Computed values

## ScLiTe2 (Pnnm, No. 58)
DFT-HSE06 results
lattice constant a: 6.811 Å
lattice constant b: 7.196 Å
lattice constant c: 4.140 Å
density: 5.026 g/cm³
mean distance to the nearest neighbour: 2.907 Å
mean distance from Sc to its 6 nearest neighbours: 2.928 Å

## ordered In0.8Ga0.2As0.6Sb0.4 (Cm, No. 8)
DFT-r2SCAN results
lattice constant a: 7.603 Å
lattice constant b: 4.389 Å
lattice constant c: 18.17 Å

## Mo3Al2C (P4132), O substituting for C, 1 in 4
DFT-r2SCAN results
lattice constant a: 6.854 Å
mean distance from the doped site to its 6 nearest neighbours: 2.192 Å
change in volume per atom: 0.069 %

## CdHgZn2Se4 (P1)
DFT-r2SCAN results
lattice constant a: 4.165 Å
lattice constant b: 7.205 Å
lattice constant c: 7.290 Å

## BaSb2Al2O7 (R32, No. 155)
DFT-r2SCAN results
lattice constant a: 5.458 Å
lattice constant c: 24.00 Å

## chalcopyrite cadmium silicon arsenide (I-42d, No. 122), substitutional niobium on the silicon site (Nb_Si), 1 out of 8
DFT-PBEsol results
lattice constant a: 5.885 Å
lattice constant c: 11.11 Å
mean distance from the doped site to its 4 nearest neighbours: 2.477 Å
change in volume per atom: 1.253 %

## CaTi2Ga4 (I4/mmm)
DFT-r2SCAN results
lattice constant a: 6.850 Å
lattice constant c: 5.291 Å
density: 5.548 g/cm³
mean distance to the nearest neighbour: 2.732 Å
mean distance from Ga to its 11 nearest neighbours: 2.889 Å

## Al6InYN8 (Pm, No. 6)
DFT-r2SCAN results
lattice constant a: 5.548 Å
lattice constant b: 3.224 Å
lattice constant c: 10.61 Å

## ordered In0.5Ga1.5NAs (Pm, No. 6)
DFT-r2SCAN results
lattice constant a: 6.074 Å
lattice constant b: 3.658 Å
lattice constant c: 6.389 Å

## SnAg3Se4 (Fmm2, No. 42)
DFT-r2SCAN results
lattice constant a: 8.482 Å
lattice constant b: 8.487 Å
lattice constant c: 12.09 Å
density: 5.788 g/cm³
mean distance to the nearest neighbour: 2.585 Å
mean distance from Sn to its 4 nearest neighbours: 2.566 Å

## AlV2F9 (P-3m1, No. 164)
DFT-r2SCAN results
lattice constant a: 5.340 Å
lattice constant c: 6.545 Å

## Ga2Ni8Sb, (001) thin film, roughly 11 angstroms thick, using the ordered phase's crystallographic axes
DFT-PBEsol results
lattice constant a: 3.667 Å
lattice constant b: 12.82 Å
mean distance to the nearest neighbour: 2.428 Å
height between the outermost atoms: 10.08 Å

## AlNa3As2 (Ibam, No. 72), substitutional phosphorus on the arsenic site (P_As), 1 out of 16
DFT-r2SCAN results
lattice constant a: 6.923 Å
lattice constant b: 13.53 Å
lattice constant c: 6.159 Å
mean distance from the doped site to its 2 nearest neighbours: 2.407 Å
change in volume per atom: -0.466 %

## CoPdO2 delafossite, substitutional ruthenium on the cobalt site (Ru_Co), 1 out of 7
DFT-r2SCAN results
lattice constant a: 2.864 Å
lattice constant c: 17.82 Å
mean distance from the doped site to its 6 nearest neighbours: 2.002 Å
change in volume per atom: 2.784 %

## Mo2ULi2O10 (P-1, No. 2), substitutional fluorine on the oxygen site (F_O) (site 4 of 5), dopant: F, 10%
DFT-PBEsol results
lattice constant a: 5.585 Å
lattice constant b: 5.674 Å
lattice constant c: 8.227 Å
mean distance from the doped site to its nearest neighbour: 1.956 Å
change in volume per atom: -1.736 %

## RuNbZrC (P-6m2, No. 187)
DFT-r2SCAN results
lattice constant a: 3.144 Å
lattice constant c: 13.65 Å

## SiSb4Te7 (P-3m1)
r²SCAN+rVV10 results
lattice constant a: 4.246 Å
lattice constant c: 24.14 Å

## RhCuF6 (P-31c, No. 163), substitutional oxygen on the fluorine site (O_F), dopant: O, 8.33%
DFT-r2SCAN results
remark: doubtful: the cells may differ in a second way, such as a distortion that only some of them made, so their differences needn't come from the stated change
lattice constant a: 4.843 Å
lattice constant c: 9.153 Å
mean distance from the doped site to its 2 nearest neighbours: 1.821 Å
change in volume per atom: 2.964 %

## Al (aluminum) (I4/mmm, No. 139)
DFT-r2SCAN results
lattice constant a: 2.811 Å
lattice constant c: 4.028 Å

## SnInCu (P42/mmc, No. 131)
DFT-r2SCAN results
lattice constant a: 4.476 Å
lattice constant c: 6.405 Å
density: 7.689 g/cm³
mean distance to the nearest neighbour: 2.752 Å
shortest distance between two atoms: 2.752 Å

## In3Se4 (R-3m, No. 166), substitutional cobalt on the indium site (Co_In) (3-fold site), 1 out of 12
r²SCAN+rVV10 results
lattice constant a: 3.976 Å
lattice constant c: 38.04 Å
mean distance from the doped site to its 3 nearest neighbours: 2.441 Å
change in volume per atom: -1.550 %

## ZnIn2S2Se2 (P1), As substituting for S (site 2 of 2), 1 in 10
DFT-r2SCAN results
lattice constant a: 5.610 Å
lattice constant b: 5.665 Å
lattice constant c: 6.957 Å
mean distance from the doped site to its 3 nearest neighbours: 2.551 Å
change in volume per atom: 0.848 %

## stannite-type copper zinc germanium sulfide, substitutional tin on the sulfur site (Sn_S), dopant: Sn, 6.25%
DFT-r2SCAN results
lattice constant a: 5.312 Å
lattice constant c: 10.76 Å
mean distance from the doped site to its 4 nearest neighbours: 2.581 Å
change in volume per atom: 2.475 %

## ScS (P63/mmc), Y substituting for Sc, 1 in 18
DFT-PBEsol results
lattice constant a: 3.562 Å
lattice constant c: 6.396 Å
mean distance from the doped site to its 6 nearest neighbours: 2.676 Å
change in volume per atom: 1.167 %